C38H22 [P21/c], pressure: 0.5 GPa
functional: r2SCAN+D3(BJ)
lowest Γ-point phonon frequency excluding acoustic modes (imaginary reported as negative): 34.33 cm^-1

PbCu2BeS4 [I-42m]
functional: SevenNet-0 (machine-learned potential)
lowest Γ-point phonon frequency excluding acoustic modes (imaginary reported as negative): 62.51 cm^-1

Hf2Zr2S7Se [Cm]
functional: MACE-MPA-0 (machine-learned potential)
lowest Γ-point phonon frequency excluding acoustic modes (imaginary reported as negative): 42.97 cm^-1

NiPd5Fe6 [Immm]
functional: EAM (force field)
lowest Γ-point phonon frequency excluding acoustic modes (imaginary reported as negative): 83.78 cm^-1

AlGa3Hf4 [Pmm2]
functional: PET-OMat-S (machine-learned potential)
lowest Γ-point phonon frequency excluding acoustic modes (imaginary reported as negative): 53.26 cm^-1

La2GeBr2 [P-3m1]
functional: vdW-DF-C09
lowest Γ-point phonon frequency excluding acoustic modes (imaginary reported as negative): 71.89 cm^-1

Au3NO3Se [R3c]
functional: PBEsol
lowest Γ-point phonon frequency excluding acoustic modes (imaginary reported as negative): 35.28 cm^-1

MnAgGa2 [P4/mmm]
functional: MACE-MPA-0 (machine-learned potential)
lowest Γ-point phonon frequency excluding acoustic modes (imaginary reported as negative): 36.06 cm^-1

SrO6Br2 [C2/c]
functional: PBEsol
lowest Γ-point phonon frequency excluding acoustic modes (imaginary reported as negative): 62.77 cm^-1
average electronic part of the relative permittivity: 3.208
polarization-averaged long-wavelength refractive index: 1.791

PtFe2Cr3 [P3m1]
functional: PBEsol
lowest Γ-point phonon frequency excluding acoustic modes (imaginary reported as negative): -70.24 cm^-1

RbAlAsH [P63mc]
functional: PET-OMAD-S (machine-learned potential)
lowest Γ-point phonon frequency excluding acoustic modes (imaginary reported as negative): 56.64 cm^-1

TiWBa2O6 [Fm-3m]
functional: PET-OMat-S (machine-learned potential)
lowest Γ-point phonon frequency excluding acoustic modes (imaginary reported as negative): 116.9 cm^-1

InCuCo4 [F-43m]
functional: PBEsol
lowest Γ-point phonon frequency excluding acoustic modes (imaginary reported as negative): 109.9 cm^-1

ZnNi2Sc3 [P4/mmm]
functional: PBEsol
lowest Γ-point phonon frequency excluding acoustic modes (imaginary reported as negative): 93.67 cm^-1

C6H14N4O4Se2 [P-1]
functional: rVV10
lowest Γ-point phonon frequency excluding acoustic modes (imaginary reported as negative): 48.41 cm^-1

PbPd7 [Fm-3m]
functional: EAM (force field)
lowest Γ-point phonon frequency excluding acoustic modes (imaginary reported as negative): 38.53 cm^-1

TiAg2Cl6 [R-3]
functional: rev-vdW-DF2
lowest Γ-point phonon frequency excluding acoustic modes (imaginary reported as negative): 19.90 cm^-1

Y5N3O3 [Pmm2]
functional: PBEsol
lowest Γ-point phonon frequency excluding acoustic modes (imaginary reported as negative): 31.63 cm^-1

Al12WNb2 [Cm]
functional: PET-OMat-S (machine-learned potential)
lowest Γ-point phonon frequency excluding acoustic modes (imaginary reported as negative): 62.88 cm^-1

Sn7Nb10 [P-31m]
functional: PET-OMat-S (machine-learned potential)
lowest Γ-point phonon frequency excluding acoustic modes (imaginary reported as negative): 66.74 cm^-1

PtZr3Hf3Sb2 [P-62m]
functional: PET-MAD-S 1.6 (machine-learned potential)
lowest Γ-point phonon frequency excluding acoustic modes (imaginary reported as negative): 77.58 cm^-1

PdNiFe2 [P4/nmm]
functional: r2SCAN
lowest Γ-point phonon frequency excluding acoustic modes (imaginary reported as negative): -54.94 cm^-1

In5CuS4Se4 [P-42m]
functional: SevenNet-0 (machine-learned potential)
lowest Γ-point phonon frequency excluding acoustic modes (imaginary reported as negative): 40.35 cm^-1

PbSn2MgTe4 [P2/m]
functional: BEEF-vdW
lowest Γ-point phonon frequency excluding acoustic modes (imaginary reported as negative): -36.97 cm^-1